Calculations on U2V2C3(31-1) (space group C2/m) with DFT (r2SCAN) yield a specific surface energy of 1.75 J/m².
With DFT (r2SCAN), we obtain for HfTiN(310) (space group Cmmm) a specific surface energy of 2.21 J/m².
With DFT (r2SCAN), we obtain for Mg6Sn2NH(111) (space group Fm-3m) a specific surface energy of 0.57 J/m².
With DFT (r2SCAN), we obtain for the (100) surface of ScZr4N4 (space group I4/m) a specific surface energy of 1.97 J/m².
With r2SCAN+rVV10, we obtain for the (201) surface of NF3 (nitrogen trifluoride) (space group P213) a specific surface energy of 0.08 J/m².
Calculations on the (10-10) surface of CsLiGa2S2Cl4 (space group P31) with DFT (r2SCAN) yield a specific surface energy of 0.20 J/m².
Calculations on the (210) surface of TlAgGeTe3 (space group P4/mcc) with DFT (r2SCAN) yield a specific surface energy of 0.17 J/m².
Calculations on Mn2FeC(10-1) (space group P21/c) with DFT (r2SCAN) yield a specific surface energy of 2.08 J/m².
Calculations on the (121) surface of BeZnSn2As4 (space group I-4) with DFT (r2SCAN) yield a specific surface energy of 0.78 J/m².
With DFT (r2SCAN), we obtain for Rb2GaAlSn4(001) (space group I-42d) (remark: may be polar) a specific surface energy of 0.50 J/m².
With DFT (r2SCAN), we obtain for MnFeNi2B4(001) (space group Pmm2) a specific surface energy of 2.08 J/m².
With DFT (r2SCAN), we obtain for Ti2FeNiSn2(101) (space group P-4m2) a specific surface energy of 1.70 J/m².
With r2SCAN+rVV10, we obtain for the (13-1) surface of Ba4PdAs2 (space group Cc) (remark: may be polar) a specific surface energy of 0.68 J/m².
With DFT (r2SCAN), we obtain for the (001) surface of CaFeO3 (space group Pnma) a specific surface energy of 1.21 J/m².
With DFT (r2SCAN), we obtain for the (11-24) surface of CrB2 (space group P63/mmc) (no spin) a specific surface energy of 3.05 J/m².
Calculations on Cd2Sn2SbP3(110) (space group C2) with r2SCAN+rVV10 yield a specific surface energy of 0.79 J/m².
With DFT (r2SCAN), we obtain for the (0001) surface of TbGa3 (space group P63/mmc) a specific surface energy of 1.19 J/m².
With DFT (r2SCAN), we obtain for the (110) surface of AgCu2PSe4 (space group Pmn21) a specific surface energy of 0.17 J/m².
With r2SCAN+rVV10, we obtain for AgBiO2(120) (space group Pca21) a specific surface energy of 0.76 J/m².
Calculations on Hf3MoAl2(10-10) (space group P-3m1) with DFT (r2SCAN) yield a specific surface energy of 2.23 J/m².
With DFT (r2SCAN), we obtain for 4H-gallium nitride(20-21) (remark: may be polar) a specific surface energy of 2.51 J/m².
Calculations on the (001) surface of DyMgB4 (space group Cmmm) with DFT (r2SCAN) yield a specific surface energy of 2.48 J/m².
With DFT (r2SCAN), we obtain for the (11-20) surface of BaMg3Ag2 (space group P6/mmm) a specific surface energy of 0.70 J/m².
Calculations on Hf3CN(0001) (space group R-3) with DFT (r2SCAN) yield a specific surface energy of 2.53 J/m².
Calculations on NaSr2Y2AsS4(001) (space group C2/m) with DFT (r2SCAN) yield a specific surface energy of 0.61 J/m².
Calculations on the (221) surface of BaTaO3 (space group Pm-3m) with DFT (r2SCAN) yield a specific surface energy of 1.32 J/m².
With DFT (r2SCAN), we obtain for orthorhombic magnesium germanium nitride(110) (space group Pna21) a specific surface energy of 1.92 J/m².
With DFT (r2SCAN), we obtain for the (11-26) surface of YAl3Ge3 (space group R-3) a specific surface energy of 0.89 J/m².
With DFT (r2SCAN), we obtain for Ca5Hg6O11(113) (space group Cmcm) (remark: may be polar) a specific surface energy of 0.67 J/m².
With DFT (r2SCAN), we obtain for ordered PbTe0.2S0.8(310) (space group I4/m) a specific surface energy of 0.23 J/m².
Calculations on the (201) surface of Li3NiIr5Zn (space group Cm) (no spin) with DFT-PBEsol yield a specific surface energy of 1.96 J/m².
With DFT-PBEsol, we obtain for CaPdSi3(110) (space group I4mm) a specific surface energy of 1.09 J/m².